Computed values

PBE predicts that trigonal Ag₂F(112̄0) surface (P3̄m1) (7.2 Å thick film) has a density of states within about 0.2 eV of the Fermi level of 0.139 states/eV per atom.
PBE predicts that hexagonal WPb₂(0001) surface (P6₂22) (10.2 Å thick film) has a density of states within about 0.2 eV of the Fermi level of 0.911 states/eV per atom.
PBEsol gives the (001) surface of fcc La (Fm-3m) (5.1 Å film) a density of states within about 0.2 eV of the Fermi level of 2.533 states/eV per atom.
optB88-vdW gives monoclinic TaMoS₄ (Pm) a density of states within about 0.2 eV of the Fermi level of 0.438 states/eV per atom.
LDA predicts that a (110) film of NiAl (about 14 Å thick, with Ge for the outermost Al) has a density of states within about 0.2 eV of the Fermi level of 0.432 states/eV per atom.
PBE gives the (100) surface of TaReSi4 (C2/m) (7.9 Å film) a density of states within about 0.2 eV of the Fermi level of 0.573 states/eV per atom.
PBEsol gives the (001) surface of TiB (Pnma) (6.8 Å film) a density of states within about 0.2 eV of the Fermi level of 0.806 states/eV per atom.
PBEsol predicts that orthorhombic Ni₂Cu₃(001) surface (Immm) (12.4 Å thick film) (remark: doubtful) has a density of states within about 0.2 eV of the Fermi level of 0.873 states/eV per atom.